| compound | symmetry | case | functional | remark | result |
|---|---|---|---|---|---|
| GaAl2B2N5 | Imm2 | - | DFT (PBEsol) | - | average volume per atom 8.6 A^3/atom |
| ordered ZnTe0.75Se0.25 | Cm | - | MACE-MPA-0 (machine-learned potential) | - | enthalpy of formation -0.43 eV atom⁻¹ |
| Ta5Rh2 intermetallic | I4/mmm | - | SevenNet-0 (machine-learned potential) | - | frequency of the lowest Γ-point optical mode (negative values denote imaginary frequencies) 51.97 cm⁻¹ |
| AuGa intermetallic | I41/amd | - | DFT (LDA) | - | density of states N(E) averaged over approximately EF ± 0.2 eV 0.419 states/eV per atom; mean Fermi speed 7.583 10⁵ m/s |
| Sc4LiMg | P-1 | - | DFT (PBEsol) | doubtful: the cells may differ in a second way, such as a distortion that only some of them made, so their differences needn't come from the stated change | density of states N(E) averaged over approximately EF ± 0.4 eV 1.234 states/eV per atom; highest Γ-point phonon frequency of the simulation cell 354.7 cm⁻¹; ΔE_mix vs. Cmcm Sc2Mg and Cmcm Sc2Li 0.454 meV per atom |
| CuZn2GaTe4 (copper zinc gallium telluride) | I-42m | +1.6% biaxial strain in the (100) plane, other dimensions held | Hartree-Fock | - | energy relative to the unstrained structure 4.315 meV per atom; mean in-plane stress (negative in compression) 1.340 GPa |
| BeZn5S6 (beryllium zinc sulfide) | P3m1 | - | DFT (r2SCAN) | - | frequency of the lowest Γ-point optical mode (negative values denote imaginary frequencies) 45.53 cm⁻¹ |
| Ag6InSn intermetallic | Fm-3m | - | rev-vdW-DF2 | - | density of states N(E) averaged over approximately EF ± 0.2 eV 0.301 states/eV per atom |
| SrZn2GeSi | I4mm | - | PET-OMat-S (machine-learned potential) | - | enthalpy of formation -0.34 eV atom⁻¹ |
| AgBiO2 (silver bismuth oxide) | R-3m | - | DFT (r2SCAN) | - | ρ_calc 7.883 g/cc; ⟨dNN⟩ 2.142 Å; unit-cell parameter a 3.651 Å; c-axis lattice parameter 19.09 Å; shortest interatomic distance involving Bi 2.389 Å |
| Sc4AsSb2Bi | P2/m | - | DFT (r2SCAN) | - | d_min(Sb–first shell) 2.884 Å; maximum first-shell Sb–neighbour separation r_max 2.999 Å |
| MgFe2O3 (magnesium iron oxide) | C2/m | - | r2SCAN+rVV10 | not the ground state | average volume per atom 9.6 A^3/atom |
| InSiS3 | P-31m | - | DFT (LDA) | - | B0 36 GPa |
| FePd2Rh | I-4m2 | at 4 GPa | DFT (r2SCAN) | - | unit-cell parameter a 3.846 Å; c-axis lattice parameter 7.501 Å; ρ_calc 11.12 g/cc; ⟨dNN⟩ 2.686 Å; mean Pd-site bond distance (CN = 12) 2.697 Å |
| Y2TeSeF2 | C2/m | -0.5% biaxial strain in the (010) plane | hybrid DFT (HSE06) | - | computed E_gap 1.63 eV |
| Sc2CaSnO6 (scandium calcium tin oxide) | R3 | - | SevenNet-0 (machine-learned potential) | - | enthalpy of formation -2.91 eV atom⁻¹ |